DFT results

Calculations on an adlayer of CuCp on Al/Cu-terminated θ-CuAl2(101) (1.41 nm² cell) with rev-vdW-DF2 (remark: not checked against measurements; at best metastable in rev-vdW-DF2) yield an E_form per adsorbate (mean, 2.8 nm⁻², reference states Cu(s), CH4(g), H2(g)) of 5.30 eV. Calculations on HCOO-covered Ir(100) (1.19 nm² cell) with rev-vdW-DF2 yield an average formation energy ΔE_form per adsorbed species at 0.8 adsorbates/nm², with gaseous H2O, CH4 and H2 as references of 0.96 eV, an average formation energy ΔE_form per adsorbed species at 2.5 adsorbates/nm², with gaseous H2O, CH4 and H2 as references of 0.95 eV, an average formation energy ΔE_form per adsorbed species at 3.4 adsorbates/nm², with gaseous H2O, CH4 and H2 as references of 0.93 eV, an average formation energy ΔE_form per adsorbed species at 5.0 adsorbates/nm², with gaseous H2O, CH4 and H2 as references of 0.93 eV, an average formation energy ΔE_form per adsorbed species at 6.7 adsorbates/nm², with gaseous H2O, CH4 and H2 as references of 0.93 eV and an average formation energy ΔE_form per adsorbed species at 7.6 adsorbates/nm², with gaseous H2O, CH4 and H2 as references of 1.16 eV. Calculations on adsorbed layer of N atoms on Al/Ru-terminated RuAl(110) (1.01 nm² cell) with optB88-vdW//rev-vdW-DF2 (remark: not checked against measurements; lies above a mixture of thinner and denser layers in rev-vdW-DF2) yield an average formation energy per adsorbate at a coverage of 8.9 nm⁻², relative to gas-phase N2 of -0.30 eV and an average formation energy per adsorbate at a coverage of 9.9 nm⁻², relative to gas-phase N2 of -0.12 eV. Calculations on an adlayer of Me-amd on Al-terminated Ni2Al3(10-11) (1.93 nm² cell, Me-amd: N,N'-dimethylacetamidinate) with rev-vdW-DF2 (remark: not checked against measurements; a forced packing, past saturation) yield an average formation energy ΔE_form per adsorbed species at 4.1 adsorbates/nm², with gaseous CH4, NH3 and H2 as references of 2.96 eV.